Relaxed structures from a DFT study of these cases:
- an O vacancy with added H near the interface of SiO2 on the polar faces of GaN
- an O vacancy near the interface of SiO2 on the polar faces of GaN

They can include metastable forms and reference structures, such as a clean host or a free molecule. Learned potentials proposed many of the starting structures, and made any amorphous part.

A periodic cell (Ga79H7N75O72Si33, charge -1), relaxed in r2SCAN:
266
Lattice="11.4786 0 0 -0.4415 11.4701 0 0.483 -0.349 25.1699" pbc="T T T"
N 2.298 8.862 0.42
N 8.456 7.218 0.501
N 4.598 11.129 0.588
N 9.385 4.193 0.682
N 6.252 4.892 0.724
N 3.225 5.744 0.699
N 0.117 6.487 0.706
N 5.41 8.029 0.671
N 1.893 0.472 0.837
N 1.016 3.478 0.836
N 10.712 9.575 0.813
N 7.726 10.37 0.828
N 10.321 1.197 0.892
N 7.206 1.936 0.876
N 4.12 2.732 0.946
Ga 4.073 9.364 1.209
Ga 3.724 0.895 1.345
Ga 8.019 5.442 1.26
Ga 1.882 7.072 1.255
Ga 10.259 7.747 1.25
Ga 7.2 8.565 1.322
Ga 1.031 10.102 1.318
Ga 6.763 0.127 1.379
Ga 8.985 2.442 1.429
Ga 2.772 4.005 1.425
Ga 11.127 4.747 1.358
Ga 5.003 6.215 1.357
Ga 0.57 1.714 1.497
Ga 5.891 3.196 1.511
Ga 9.46 10.899 1.489
N 8.08 5.501 3.241
N 1.915 7.057 3.227
N 10.269 7.786 3.232
N 4.107 9.327 3.201
N 6.774 0.13 3.331
N 3.695 0.897 3.316
N 11.165 4.73 3.31
N 5.006 6.263 3.292
N 7.209 8.545 3.265
N 1.037 10.079 3.269
N 0.602 1.683 3.409
N 8.973 2.443 3.374
N 5.893 3.195 3.419
N 2.787 3.985 3.352
N 9.437 10.852 3.405
Ga 3.234 5.782 3.934
Ga 0.141 6.533 3.898
Ga 8.527 7.267 3.931
Ga 5.432 8.057 3.912
Ga 2.366 8.824 3.923
Ga 1.931 0.382 3.969
Ga 10.309 1.176 4.024
Ga 7.217 1.907 4.01
Ga 4.109 2.684 3.991
Ga 1.021 3.479 3.992
Ga 9.395 4.242 3.963
Ga 6.336 5.002 3.969
Ga 10.762 9.55 3.951
Ga 7.656 10.323 3.971
Ga 4.565 11.088 3.952
N 1.928 0.379 5.914
N 7.221 1.915 5.941
N 4.122 2.692 5.931
N 1.033 3.462 5.915
N 9.406 4.237 5.907
N 6.341 5 5.907
N 3.259 5.774 5.87
N 0.166 6.534 5.86
N 8.542 7.275 5.887
N 5.459 8.052 5.871
N 2.381 8.833 5.872
N 10.782 9.563 5.897
N 7.672 10.323 5.918
N 4.584 11.093 5.901
N 10.322 1.161 5.958
Ga 2.797 3.998 6.531
Ga 11.187 4.744 6.514
Ga 1.946 7.051 6.513
Ga 10.309 7.796 6.537
Ga 6.79 0.127 6.573
Ga 3.69 0.89 6.553
Ga 0.626 1.669 6.575
Ga 8.988 2.44 6.562
Ga 5.902 3.213 6.553
Ga 8.089 5.505 6.583
Ga 5.02 6.271 6.554
Ga 7.221 8.544 6.563
Ga 4.144 9.315 6.56
Ga 1.055 10.076 6.595
Ga 9.451 10.824 6.559
N 11.194 4.74 8.44
N 1.985 7.064 8.438
N 6.817 0.131 8.518
N 3.7 0.893 8.487
N 0.651 1.667 8.518
N 8.998 2.429 8.49
N 5.912 3.217 8.495
N 2.792 4.012 8.452
N 8.082 5.495 8.542
N 5.04 6.26 8.499
N 10.312 7.801 8.485
N 7.241 8.54 8.518
N 4.174 9.315 8.501
N 9.479 10.809 8.499
N 1.07 10.075 8.563
Ga 4.107 2.718 9.044
Ga 0.217 6.535 9.011
Ga 10.341 1.142 9.109
Ga 7.229 1.934 9.144
Ga 1.043 3.485 9.13
Ga 9.442 4.216 9.116
Ga 1.963 0.391 9.226
Ga 6.308 4.981 9.233
Ga 3.27 5.773 9.154
Ga 8.566 7.269 9.17
Ga 5.472 8.028 9.188
Ga 2.43 8.811 9.21
Ga 10.788 9.552 9.233
Ga 7.718 10.325 9.158
Ga 4.594 11.103 9.151
N 4.059 2.758 10.925
N 0.286 6.545 10.88
N 10.351 1.118 10.997
N 9.444 4.209 11.037
N 7.222 1.949 11.1
N 1.01 3.515 11.073
N 3.293 5.777 11.068
N 5.514 7.999 11.13
N 2.501 8.822 11.15
N 7.758 10.312 11.105
N 4.612 11.149 11.077
N 2.001 0.4 11.236
N 8.585 7.236 11.169
N 10.814 9.496 11.242
N 6.272 4.938 11.253
Ga 11.19 4.847 11.601
Ga 6.853 0.154 11.681
Ga 3.808 1.022 11.678
Ga 0.606 1.711 11.702
Ga 9.037 2.415 11.672
Ga 5.783 3.094 11.715
Ga 2.786 4.018 11.745
Ga 10.422 7.617 11.669
Ga 7.265 8.542 11.693
Ga 8.087 5.405 11.752
Ga 1.978 7.024 11.782
Ga 9.511 10.86 11.841
Ga 4.96 6.273 11.932
Ga 4.255 9.348 11.892
Ga 1.143 10.03 11.871
O 10.687 5.983 13.094
O 4.906 1.988 13.194
H 2.804 3.958 13.268
H 1.767 6.84 13.282
O 9.154 2.208 13.449
H 6.884 8.745 13.442
O 0.333 1.77 13.473
O 8.214 5.267 13.545
O 6.385 11.251 13.458
O 1.235 9.603 13.636
O 9.651 11.2 13.637
O 4.757 6.476 13.782
Si 5.688 9.864 13.837
Si 10.359 1.288 14.044
Si 9.62 5.558 14.262
Si 4.896 2.364 14.794
O 6.014 3.553 14.913
Si 2.123 9.425 14.944
O 3.072 8.105 14.986
Si 3.856 6.686 15.118
O 3.065 10.765 15.071
O 10.105 4.333 15.168
O 9.517 6.876 15.223
O 3.449 2.885 15.295
O 2.774 5.464 15.295
O 5.463 9.915 15.445
O 10.458 1.693 15.633
O 5.289 1.085 15.715
O 0.929 3.525 15.85
Si 2.461 4.003 15.932
O 7.299 5.785 16.001
Si 4.378 11.027 15.983
Si 10.84 3.209 16.07
Si 6.726 4.257 16.187
O 1.247 9.371 16.284
Si 8.43 6.899 16.41
O 4.706 6.752 16.551
O 8.002 8.458 16.632
O 7.853 3.258 16.752
O 10.282 9.869 16.914
O 5.579 4.415 17.328
O 2.728 4.096 17.507
Si 0.282 9.552 17.526
Si 8.789 9.6 17.485
O 4.093 10.753 17.534
O 10.294 3.343 17.616
O 7.853 10.913 17.663
O 9.043 6.422 17.835
Si 5.207 5.907 17.865
Si 8.748 3.167 18.106
O 0.312 8.168 18.389
O 0.806 10.775 18.485
O 6.545 6.426 18.679
O 8.476 1.769 18.861
Si 2.704 4.846 18.913
Si 4.74 -0.173 19.044
Si 7.858 0.287 19.001
O 4.031 5.788 18.972
O 9.118 9.122 19.006
O 8.257 4.337 19.134
O 1.399 5.789 19.109
Si 8.072 5.948 19.053
O 6.269 0.303 19.18
O 3.842 1.162 19.246
Si 0.906 7.256 19.587
Si 1.066 -0.187 20.025
O 2.745 3.638 19.974
O 3.897 10.064 20.033
O 2.206 7.992 20.206
O 1.536 1.34 20.313
Si 2.999 2.08 20.293
Si 9.287 10.053 20.329
O 7.999 11.025 20.339
O 8.556 6.599 20.445
O 10.544 11.069 20.377
O 11.198 7.037 20.688
Si 2.751 9.336 20.926
O 1.504 10.366 21.024
Si 9.729 7.323 21.293
O 9.455 8.916 21.452
O 3.889 2.161 21.642
O 5.332 0.036 22.311
O 3.184 8.909 22.436
Si 4.805 1.475 22.771
O 9.63 6.735 22.821
O 5.707 8.968 23.384
O 6.028 2.246 23.517
O 4.917 4.481 23.48
O 11.058 4.589 23.515
O 2.324 5.056 23.541
O 1.085 7.657 23.516
O 9.784 2.225 23.599
O 8.358 4.397 23.611
O 6.963 6.568 23.645
O 1.122 1.195 23.715
O 7.787 -0.245 23.778
O 4.269 6.919 23.785
O 8.307 8.643 23.814
Si 2.264 8.701 23.776
Ga 5.596 10.711 23.762
O 9.911 10.655 23.799
O 3.696 1.038 23.938
Ga 6.597 4.002 23.946
Ga 0.752 5.898 23.918
Si 8.514 7.059 23.941
O 1.636 10.209 23.859
Si 9.79 3.765 24.029
Ga 10.86 0.893 24.095
Si 3.774 5.39 24.074
Si 5.727 7.571 24.073
Si 8.446 10.177 24.23
Si 2.31 0.284 24.252
H 7.669 1.552 25.02
H 1.506 3.074 24.983
H 11.142 9.343 24.966
H 4.681 2.402 25.101

A periodic cell (Ga79H7N75O72Si33, charge -1), relaxed in r2SCAN:
266
Lattice="11.4786 0 0 -0.4415 11.4701 0 0.483 -0.349 25.1699" pbc="T T T"
N 2.293 8.856 0.419
N 8.453 7.209 0.503
N 4.591 11.121 0.58
N 9.378 4.187 0.68
N 6.248 4.888 0.725
N 3.221 5.739 0.692
N 0.112 6.482 0.698
N 5.408 8.023 0.664
N 1.881 0.466 0.838
N 1.008 3.473 0.83
N 10.703 9.568 0.81
N 7.718 10.365 0.826
N 10.313 1.194 0.889
N 7.197 1.932 0.876
N 4.11 2.729 0.946
Ga 1.876 7.065 1.249
Ga 10.251 7.74 1.247
Ga 4.069 9.356 1.203
Ga 3.715 0.889 1.335
Ga 8.013 5.436 1.261
Ga 7.195 8.558 1.317
Ga 1.021 10.095 1.314
Ga 6.754 0.122 1.373
Ga 8.976 2.436 1.427
Ga 2.762 4.001 1.42
Ga 11.12 4.742 1.352
Ga 4.997 6.211 1.353
Ga 0.56 1.711 1.495
Ga 5.88 3.191 1.51
Ga 9.452 10.895 1.485
N 8.065 5.495 3.241
N 1.901 7.048 3.221
N 10.254 7.778 3.228
N 4.095 9.32 3.193
N 6.758 0.124 3.326
N 3.682 0.892 3.308
N 2.77 3.978 3.348
N 11.15 4.723 3.304
N 4.993 6.257 3.287
N 7.196 8.539 3.261
N 1.023 10.073 3.265
N 0.585 1.681 3.408
N 8.957 2.438 3.373
N 5.876 3.191 3.417
N 9.422 10.849 3.401
Ga 3.221 5.774 3.928
Ga 0.126 6.525 3.891
Ga 8.511 7.261 3.929
Ga 5.418 8.052 3.907
Ga 2.353 8.816 3.912
Ga 10.745 9.543 3.94
Ga 4.549 11.082 3.944
Ga 1.917 0.379 3.957
Ga 10.293 1.171 4.022
Ga 7.198 1.902 4.005
Ga 4.091 2.68 3.987
Ga 1.006 3.476 3.991
Ga 9.38 4.238 3.958
Ga 6.32 4.997 3.968
Ga 7.641 10.318 3.964
N 1.907 0.379 5.903
N 7.193 1.912 5.935
N 4.097 2.688 5.928
N 1.011 3.458 5.919
N 9.384 4.234 5.904
N 6.319 4.995 5.907
N 3.241 5.761 5.863
N 0.142 6.521 5.853
N 8.518 7.268 5.887
N 5.44 8.045 5.866
N 2.362 8.823 5.858
N 10.758 9.556 5.885
N 7.652 10.319 5.912
N 4.561 11.087 5.894
N 10.301 1.158 5.962
Ga 3.671 0.885 6.545
Ga 8.957 2.441 6.549
Ga 2.775 3.993 6.535
Ga 11.16 4.735 6.517
Ga 1.925 7.038 6.496
Ga 10.287 7.787 6.523
Ga 9.429 10.816 6.549
Ga 6.766 0.122 6.564
Ga 0.608 1.665 6.567
Ga 5.875 3.211 6.553
Ga 8.066 5.498 6.583
Ga 4.997 6.268 6.553
Ga 7.197 8.542 6.561
Ga 4.123 9.307 6.555
Ga 1.035 10.071 6.564
N 1.956 7.04 8.412
N 6.79 0.126 8.507
N 3.673 0.886 8.481
N 0.625 1.664 8.53
N 8.952 2.434 8.479
N 5.872 3.217 8.496
N 2.759 4.003 8.466
N 11.154 4.721 8.454
N 8.055 5.486 8.546
N 5.008 6.257 8.497
N 10.289 7.791 8.47
N 7.216 8.545 8.524
N 4.146 9.304 8.491
N 1.042 10.076 8.522
N 9.459 10.807 8.501
Ga 0.195 6.525 8.995
Ga 10.291 1.156 9.053
Ga 7.183 1.93 9.141
Ga 4.075 2.706 9.057
Ga 1.014 3.486 9.127
Ga 9.399 4.204 9.137
Ga 7.691 10.336 9.143
Ga 1.949 0.365 9.192
Ga 6.273 4.982 9.241
Ga 3.243 5.771 9.161
Ga 8.542 7.263 9.152
Ga 5.434 8.024 9.207
Ga 2.389 8.794 9.184
Ga 10.784 9.536 9.205
Ga 4.564 11.085 9.159
N 4.009 2.748 10.939
N 0.252 6.508 10.861
N 10.294 1.157 10.963
N 7.178 1.941 11.086
N 0.956 3.482 11.134
N 9.392 4.183 11.079
N 3.265 5.764 11.078
N 2.405 8.795 11.075
N 7.756 10.343 11.13
N 4.574 11.149 11.069
N 8.567 7.241 11.161
N 5.498 7.997 11.162
N 10.812 9.478 11.214
N 1.959 0.39 11.265
N 6.237 4.934 11.254
Ga 0.557 1.651 11.488
Ga 11.135 4.85 11.599
Ga 10.407 7.608 11.644
Ga 7.236 8.563 11.574
Ga 6.773 0.134 11.676
Ga 3.799 1.004 11.704
Ga 8.957 2.392 11.71
Ga 5.748 3.096 11.717
Ga 9.56 10.86 11.743
Ga 2.77 4.017 11.77
Ga 8.036 5.42 11.756
Ga 1.95 7.035 11.765
Ga 1.147 9.987 11.899
Ga 4.937 6.291 11.953
Ga 4.141 9.358 12.097
O 10.668 6.01 13.08
O 4.895 2.067 13.209
H 2.703 3.956 13.294
H 1.732 6.862 13.269
O 10.661 -0.037 13.374
O 6.738 -0.017 13.455
O 8.982 2.019 13.481
O 8.184 5.35 13.555
O 1.326 9.687 13.682
O 4.782 6.401 13.802
H 7.424 9.233 13.941
Si 9.61 5.584 14.247
Si 9.747 0.894 14.348
Si 6.981 10.551 14.561
Si 4.931 2.444 14.803
O 6.053 3.634 14.901
Si 2.282 9.482 14.947
O 10.082 4.267 15.037
O 3.128 8.103 15.04
O 8.737 -0.144 15.118
Si 3.921 6.702 15.137
O 3.326 10.737 15.063
O 3.479 2.944 15.306
O 9.596 6.855 15.268
O 2.808 5.515 15.358
O 10.647 1.68 15.452
O 0.956 3.566 15.713
O 5.893 10.245 15.719
O 5.35 1.22 15.768
Si 10.881 3.203 15.95
Si 2.481 4.047 15.938
Si 4.559 11.124 16.025
O 7.39 5.792 16.062
Si 6.774 4.275 16.199
O 1.395 9.526 16.299
Si 8.516 6.917 16.459
O 4.807 6.768 16.55
O 7.879 3.232 16.741
O 8.121 8.486 16.676
O 10.389 9.907 16.925
O 5.625 4.418 17.34
O 10.336 3.299 17.498
O 2.65 4.082 17.529
Si 0.403 9.612 17.527
Si 8.913 9.63 17.535
O 4.143 10.848 17.557
O 7.949 10.908 17.766
Si 5.269 5.917 17.869
O 9.128 6.456 17.885
Si 8.809 3.156 18.075
O 0.433 8.204 18.356
O 0.862 10.824 18.531
O 6.605 6.41 18.704
O 8.561 1.779 18.876
Si 2.729 4.867 18.918
O 4.059 5.803 18.936
Si 4.808 -0.137 19.078
Si 7.933 0.302 19.069
O 8.356 4.337 19.103
O 1.441 5.823 19.144
Si 8.139 5.947 19.074
O 9.267 9.154 19.051
O 6.344 0.33 19.234
O 3.913 1.194 19.317
Si 0.962 7.302 19.592
O 2.817 3.68 19.998
O 3.972 10.074 20.044
Si 1.132 -0.138 20.067
O 2.248 8.037 20.239
O 1.577 1.4 20.332
Si 3.047 2.122 20.33
Si 9.371 10.079 20.386
O 8.079 11.047 20.407
O 8.6 6.594 20.474
O 10.624 11.097 20.462
O 11.232 7.091 20.673
Si 2.817 9.375 20.95
O 1.602 10.439 21.057
Si 9.771 7.339 21.311
O 9.491 8.927 21.498
O 3.904 2.208 21.698
O 5.343 0.05 22.31
O 3.22 8.939 22.467
Si 4.814 1.478 22.799
O 9.665 6.738 22.836
O 5.729 8.959 23.372
O 4.924 4.479 23.475
O 11.066 4.574 23.516
O 2.328 5.047 23.534
O 1.107 7.643 23.497
O 6.033 2.24 23.558
O 9.778 2.22 23.595
O 8.362 4.401 23.606
O 6.973 6.561 23.638
O 1.12 1.19 23.711
O 7.785 -0.252 23.777
O 4.276 6.914 23.778
O 8.315 8.634 23.82
Si 2.269 8.7 23.78
Ga 5.595 10.7 23.756
O 9.908 10.652 23.801
O 3.698 1.01 23.948
Ga 0.756 5.89 23.912
Si 8.525 7.049 23.941
O 1.612 10.196 23.867
Si 9.79 3.76 24.027
Ga 6.602 4.006 23.953
Ga 10.856 0.89 24.091
Si 3.777 5.385 24.067
Si 5.735 7.563 24.065
Si 8.443 10.17 24.229
Si 2.301 0.272 24.252
H 7.655 1.55 25.02
H 1.497 3.067 24.977
H 11.134 9.338 24.964
H 4.679 2.406 25.102

A periodic cell (Ga79H7N75O72Si33, net moment 1 μB), relaxed in r2SCAN:
266
Lattice="11.4786 0 0 -0.4415 11.4701 0 0.483 -0.349 25.1699" pbc="T T T"
N 2.297 8.855 0.426
N 8.455 7.211 0.5
N 4.597 11.124 0.589
N 9.385 4.187 0.687
N 6.251 4.887 0.732
N 3.226 5.739 0.701
N 0.118 6.481 0.709
N 5.409 8.024 0.673
N 1.889 0.464 0.846
N 1.016 3.471 0.84
N 10.709 9.567 0.818
N 7.723 10.365 0.833
N 10.32 1.191 0.896
N 7.204 1.93 0.882
N 4.119 2.727 0.954
Ga 10.256 7.739 1.245
Ga 4.073 9.359 1.206
Ga 3.722 0.888 1.341
Ga 8.019 5.436 1.257
Ga 1.883 7.066 1.253
Ga 7.199 8.559 1.317
Ga 1.028 10.093 1.318
Ga 6.76 0.121 1.378
Ga 8.983 2.435 1.427
Ga 2.771 3.999 1.424
Ga 11.127 4.739 1.355
Ga 5.003 6.211 1.356
Ga 0.568 1.707 1.498
Ga 5.889 3.19 1.514
Ga 9.457 10.893 1.488
N 8.078 5.493 3.246
N 1.915 7.048 3.231
N 10.266 7.776 3.234
N 4.106 9.319 3.207
N 6.771 0.121 3.337
N 3.694 0.888 3.32
N 11.164 4.72 3.311
N 5.005 6.256 3.297
N 7.206 8.537 3.27
N 1.036 10.07 3.274
N 0.6 1.675 3.414
N 8.97 2.434 3.377
N 5.891 3.186 3.426
N 2.786 3.976 3.356
N 9.433 10.844 3.41
Ga 3.232 5.772 3.93
Ga 0.14 6.523 3.889
Ga 8.525 7.259 3.926
Ga 5.43 8.05 3.909
Ga 2.364 8.815 3.92
Ga 10.759 9.541 3.942
Ga 4.562 11.08 3.949
Ga 1.93 0.374 3.965
Ga 10.307 1.167 4.02
Ga 7.215 1.898 4.008
Ga 4.106 2.675 3.989
Ga 1.02 3.47 3.989
Ga 9.393 4.233 3.956
Ga 6.334 4.993 3.964
Ga 7.653 10.315 3.968
N 1.927 0.37 5.918
N 7.218 1.904 5.947
N 4.119 2.679 5.937
N 1.032 3.451 5.918
N 9.404 4.223 5.907
N 6.336 4.988 5.909
N 3.258 5.761 5.872
N 0.164 6.521 5.857
N 8.538 7.264 5.893
N 5.456 8.042 5.882
N 2.379 8.823 5.878
N 10.779 9.553 5.895
N 7.668 10.313 5.927
N 4.58 11.083 5.91
N 10.32 1.151 5.961
Ga 5.898 3.201 6.549
Ga 2.794 3.986 6.527
Ga 11.184 4.731 6.506
Ga 5.016 6.258 6.544
Ga 1.942 7.036 6.499
Ga 10.311 7.785 6.521
Ga 9.451 10.815 6.549
Ga 6.785 0.119 6.567
Ga 3.687 0.881 6.552
Ga 0.624 1.66 6.569
Ga 8.986 2.428 6.557
Ga 8.087 5.488 6.569
Ga 7.219 8.534 6.557
Ga 4.139 9.307 6.554
Ga 1.049 10.069 6.583
N 11.19 4.723 8.438
N 1.983 7.045 8.43
N 6.807 0.122 8.529
N 3.699 0.879 8.5
N 0.65 1.655 8.52
N 8.994 2.412 8.493
N 5.907 3.204 8.5
N 2.791 3.999 8.455
N 8.079 5.472 8.535
N 5.038 6.246 8.504
N 10.318 7.789 8.475
N 7.24 8.528 8.539
N 4.166 9.307 8.518
N 9.477 10.797 8.498
N 1.059 10.068 8.561
Ga 4.104 2.708 9.046
Ga 0.215 6.515 8.998
Ga 10.342 1.13 9.105
Ga 7.227 1.927 9.143
Ga 1.04 3.472 9.125
Ga 9.441 4.197 9.109
Ga 8.585 7.236 9.13
Ga 7.721 10.332 9.134
Ga 4.589 11.1 9.148
Ga 1.957 0.381 9.224
Ga 6.308 4.964 9.227
Ga 3.264 5.757 9.151
Ga 5.46 8.008 9.155
Ga 2.4 8.792 9.177
Ga 10.781 9.537 9.228
N 4.058 2.742 10.931
N 0.286 6.527 10.868
N 10.348 1.101 10.996
N 9.44 4.191 11.036
N 7.214 1.929 11.107
N 1.008 3.502 11.074
N 3.295 5.769 11.069
N 8.596 7.207 11.144
N 2.467 8.803 11.129
N 7.758 10.312 11.112
N 4.61 11.134 11.124
N 2 0.388 11.241
N 5.508 7.995 11.167
N 10.805 9.477 11.246
N 6.269 4.927 11.252
Ga 7.296 8.522 11.495
Ga 11.185 4.833 11.592
Ga 6.856 0.144 11.696
Ga 3.788 1.026 11.712
Ga 0.6 1.702 11.703
Ga 9.037 2.399 11.673
Ga 5.78 3.083 11.718
Ga 2.78 4.006 11.745
Ga 8.085 5.38 11.749
Ga 10.432 7.593 11.681
Ga 4.213 9.334 11.722
Ga 1.965 6.997 11.779
Ga 1.124 10.028 11.872
Ga 9.527 10.853 11.851
Ga 4.953 6.232 11.956
O 10.67 6.004 13.072
O 4.908 1.982 13.204
H 2.808 3.965 13.269
H 1.757 6.847 13.281
O 9.137 2.187 13.448
O 0.322 1.746 13.471
O 8.206 5.29 13.542
O 6.427 11.243 13.484
O 1.24 9.616 13.634
O 9.627 11.187 13.649
O 4.766 6.469 13.788
H 6.875 8.689 13.772
Si 10.349 1.28 14.053
Si 5.971 9.862 14.085
Si 9.617 5.572 14.256
Si 4.889 2.405 14.796
O 6.007 3.594 14.887
O 3.112 8.137 14.933
Si 2.152 9.452 14.927
O 3.132 10.775 14.988
O 10.112 4.331 15.129
Si 3.857 6.699 15.119
O 9.53 6.886 15.218
O 3.441 2.92 15.287
O 2.762 5.493 15.302
O 10.454 1.701 15.633
O 5.51 9.992 15.605
O 5.289 1.136 15.73
O 0.924 3.539 15.845
Si 2.451 4.029 15.944
O 7.297 5.827 15.983
Si 4.344 11.098 16.013
Si 10.835 3.222 16.063
Si 6.722 4.298 16.167
O 1.322 9.434 16.293
Si 8.442 6.924 16.406
O 4.702 6.789 16.546
O 8.036 8.493 16.607
O 7.848 3.296 16.724
O 10.331 9.875 16.876
O 5.57 4.45 17.301
O 2.719 4.112 17.516
Si 0.323 9.577 17.522
Si 8.842 9.626 17.465
O 3.955 10.829 17.535
O 10.279 3.37 17.6
O 7.909 10.942 17.62
O 9.043 6.447 17.831
Si 5.202 5.936 17.861
Si 8.73 3.194 18.087
O 0.351 8.179 18.357
O 0.806 10.797 18.5
O 6.542 6.456 18.663
O 8.445 1.793 18.829
Si 2.703 4.866 18.924
Si 7.864 0.296 18.956
O 4.028 5.812 18.965
Si 8.066 5.972 19.047
O 9.168 9.156 18.985
Si 4.719 -0.15 19.05
O 6.271 0.262 19.088
O 8.24 4.36 19.116
O 1.396 5.805 19.118
O 3.877 1.207 19.302
Si 0.909 7.278 19.582
Si 1.068 -0.163 20.042
O 2.754 3.666 19.992
O 3.894 10.078 20.03
O 2.204 8.012 20.213
O 1.541 1.365 20.322
Si 3 2.112 20.33
Si 9.291 10.08 20.321
O 7.996 11.043 20.299
O 8.546 6.622 20.436
O 10.546 11.097 20.397
O 11.184 7.08 20.667
Si 2.75 9.353 20.934
O 1.509 10.389 21.037
Si 9.718 7.348 21.286
O 9.427 8.939 21.444
O 3.865 2.194 21.693
O 5.338 0.055 22.301
O 3.187 8.923 22.442
Si 4.8 1.481 22.79
O 9.626 6.745 22.808
O 5.703 8.968 23.385
O 6.021 2.245 23.547
O 4.924 4.489 23.478
O 11.054 4.591 23.518
O 2.325 5.043 23.546
O 1.094 7.646 23.513
O 9.782 2.222 23.604
O 8.359 4.403 23.619
O 6.959 6.565 23.644
O 1.125 1.189 23.722
O 7.785 -0.247 23.781
O 4.261 6.921 23.79
O 8.302 8.638 23.821
Si 2.267 8.695 23.779
O 9.91 10.649 23.807
Ga 5.594 10.713 23.751
Ga 0.756 5.89 23.918
Si 8.511 7.053 23.936
O 1.622 10.197 23.872
O 3.702 1.01 23.955
Si 9.79 3.763 24.031
Ga 6.598 4.005 23.951
Ga 10.86 0.888 24.094
Si 3.775 5.387 24.074
Si 5.723 7.569 24.072
Si 8.443 10.172 24.232
Si 2.306 0.272 24.26
H 7.663 1.547 25.026
H 1.507 3.064 24.986
H 11.141 9.339 24.972
H 4.688 2.399 25.109
